DFT results

Formula, Space group, Method, Theoretical energy band gap [eV]
CuZrI6, #5, DFT-HSE06, 1.02
MgMnHfSe4, #74, DFT-r2SCAN, 0.41